Simulation summary

optB88-vdW predicts that dihafnium selenide [P63/mmc] has a density of states within about 0.2 eV of the Fermi level of 0.380 states/eV per atom.

PBEsol predicts that Hf2AlN [R-3m] has a volume of 15.4 Å³ per atom.